Simulation summary

Mg on Ga's site near the interface of amorphous HfO2 on amorphous InGa3Zn2O8, 2.9 Å into the amorphous InGa3Zn2O8 from interface 1; r2SCAN (remark: one site in one model; the same calculation in HSE06 missed its lab check); transition level above valence band of amorphous InGa3Zn2O8 (0/-1) 0.75 eV
O vacancy in the vicinity of the a-InGa<sub>3</sub>Zn<sub>2</sub>O<sub>8</sub>/a-Al<sub>2</sub>O<sub>3</sub> interface, 4.0 Å into the amorphous InGa3Zn2O8 from interface 1, at a site bonded to 2 Ga + 1 In; HSE06 (remark: one site in one model; a metastable level; the glass itself may hold the carrier; a nearby site is lower; a lower state of another sort isn't counted; not converged with the cell's size; a lower structure may be missing; this method missed its lab check); transition level above valence band of amorphous InGa3Zn2O8 (+2/+1) 2.74 eV; transition level below conduction band of amorphous InGa3Zn2O8 (+2/+1) 0.12 eV; transition level above valence band of amorphous Al2O3 (+2/+1) 2.50 eV; transition level below conduction band of amorphous Al2O3 (+2/+1) 2.94 eV